DFT results

* aqueous germanium–hydrogen bond oxidation in the Ge(SiH3)3–H cluster model of SiGe with HO2⁻ as the oxidizing agent, concerted oxidation with 3 additional explicit waters, etchant concentration 1 mol L⁻¹: PBE0-D3(BJ)/SMD//B3LYP-D4 (remark: this method missed its lab check; ωB97M-V's barriers for Ge and SiGe are far above those from measured etch rates) activation free energy at 25 °C (largest rise from the reactants or any earlier minimum) 101.2 kJ/mol, base-10 logarithm of the per-bond Eyring rate in s⁻¹ at 25 °C and an etchant concentration of 1 mol L⁻¹ -4.9
* aqueous cleavage of the Si-O bond of Si(CH3)(OH)2-OSiH3 (a cluster model of a low-k organosilicate) by HF with acetic acid, 1 M pre-complexed etchant, +3 explicit H2O, associative route: LC-ωPBE-D3(BJ)/SMD//B3LYP-D4 (remark: this method missed its lab check) activation free energy at 25 °C (largest rise from the reactants or any earlier minimum) 61.4 kJ/mol, log10 of the per-bond transition state theory rate in s⁻¹ at 25 °C with 1 M preformed etchant complex 2.0
* aqueous cleavage of the Si-Cl bond of Si(OSiH3)(OH)2-Cl (a cluster model of SiO2 with leftover Cl) by F⁻, associative attack at 1 molar etchant, with 3 more water molecules included explicitly: LC-ωPBE-D3(BJ)/SMD//B3LYP-D4 (remark: this method missed its lab check) activation free energy at 25 °C (largest rise from the reactants or any earlier minimum) 35.1 kJ/mol, base-10 logarithm of the per-bond Eyring rate in s⁻¹ at 25 °C and an etchant concentration of 1 mol L⁻¹ 6.7
* oxidative reaction of CH3C(O)OOH with the Si–Si linkage of the silicon model cluster SiH(OH)2–SiH3 in aqueous medium, microsolvated by 3 additional H2O, c(etchant) = 1 mol/L, oxidation in multiple steps: PBE0-D3(BJ)/SMD//B3LYP-D4 (remark: this method missed its lab check) activation free energy at 25 °C (largest rise from the reactants or any earlier minimum) 64.0 kJ/mol, base-10 logarithm of the per-bond Eyring rate in s⁻¹ at 25 °C and an etchant concentration of 1 mol L⁻¹ 1.6
* the aqueous oxidation of the Ge-Ge bond of GeH2(GeH3)-GeH3 (a cluster model of germanium) by H2O2, 3 further explicit waters, etchant at 1 mol/L, one-step oxidation: LC-ωPBE-D3(BJ)/SMD//B3LYP-D4 (remark: this method missed its lab check; B3LYP-D4 and ωB97M-V disagree, so the saddle may be misplaced; ωB97M-V's barriers for Ge and SiGe are far above those from measured etch rates) activation free energy at 25 °C (largest rise from the reactants or any earlier minimum) 209.2 kJ/mol, base-10 logarithm of the per-bond Eyring rate in s⁻¹ at 25 °C and an etchant concentration of 1 mol L⁻¹ -23.9
* Si-O cleavage by aqueous HF/CH3COOH in a SiF3-OSiH3 cluster representing SiO2, 1 M pre-complexed etchant, +3 explicit H2O, associative route: LC-ωPBE-D3(BJ)/SMD//B3LYP-D4 (remark: this method missed its lab check) activation free energy at 25 °C (largest rise from the reactants or any earlier minimum) 30.2 kJ/mol, log10 of the per-bond transition state theory rate in s⁻¹ at 25 °C with 1 M preformed etchant complex 7.5
* aqueous-phase reaction of F⁻ with Si(OH)F2-SiH3 (Si cluster model) that breaks the Si-Si bond, associative attack at 1 molar etchant, with 3 more water molecules included explicitly: ωB97M-V/C-PCM//B3LYP-D4 (remark: this method missed its lab check) activation free energy at 25 °C (largest rise from the reactants or any earlier minimum) 66.5 kJ/mol, base-10 logarithm of the per-bond Eyring rate in s⁻¹ at 25 °C and an etchant concentration of 1 mol L⁻¹ 1.1
* aqueous Si–Si hydrolysis of the silicon model cluster SiH(SiH3)2–SiH3, 3 additional explicit water molecules, pure water, direct pathway without an adduct, not the lowest path found: ωB97M-V/SMD//B3LYP-D4 (remark: this method missed its lab check) activation free energy at 25 °C (largest rise from the reactants or any earlier minimum) 141.4 kJ/mol
* Si–H bond cleavage in Si(OH)F2-H by F⁻ in aqueous solution, associative attack at 1 molar etchant, with 3 more water molecules included explicitly: ωB97M-V/SMD//B3LYP-D4 (remark: this method missed its lab check) activation free energy at 25 °C (largest rise from the reactants or any earlier minimum) 98.5 kJ/mol, base-10 logarithm of the per-bond Eyring rate in s⁻¹ at 25 °C and an etchant concentration of 1 mol L⁻¹ -4.5, common logarithm of the per-bond second-order rate constant k_2 in L mol⁻¹ s⁻¹ (Eyring theory, 25 °C, infinite dilution) -2.1
* aqueous cleavage of the Si-C bond of SiF-CH2 at a corner of the cage Si4(CH2)6, whose other corners bear H (a cluster model of SiC) by HF, associative attack at 1 molar etchant, with 3 more water molecules included explicitly: ωB97M-V/SMD//B3LYP-D4 (remark: this method missed its lab check) activation free energy at 25 °C (largest rise from the reactants or any earlier minimum) 175.0 kJ/mol, base-10 logarithm of the per-bond Eyring rate in s⁻¹ at 25 °C and an etchant concentration of 1 mol L⁻¹ -17.9, common logarithm of the per-bond second-order rate constant k_2 in L mol⁻¹ s⁻¹ (Eyring theory, 25 °C, infinite dilution) -17.9
* the aqueous cleavage of the Si-H bond of Si(SiH3)(CH3)(OH)-H (a cluster model of silicon with carbon) by HF2⁻, 3 further explicit waters, etchant at 1 mol/L, associative path: LC-ωPBE-D3(BJ)/SMD//B3LYP-D4 (remark: this method missed its lab check) activation free energy at 25 °C (largest rise from the reactants or any earlier minimum) 69.3 kJ/mol, base-10 logarithm of the per-bond Eyring rate in s⁻¹ at 25 °C and an etchant concentration of 1 mol L⁻¹ 0.7
* Si–O bond cleavage by NH3 in the low-k organosilicate cluster model Si(OSiH3)2(CH3)-OSiH3 in aqueous solution, associative attack at 1 molar etchant, with 3 more water molecules included explicitly: r²SCAN-D4/SMD//B3LYP-D4 (remark: this method missed its lab check) activation free energy at 25 °C (largest rise from the reactants or any earlier minimum) 129.1 kJ/mol, base-10 logarithm of the per-bond Eyring rate in s⁻¹ at 25 °C and an etchant concentration of 1 mol L⁻¹ -9.8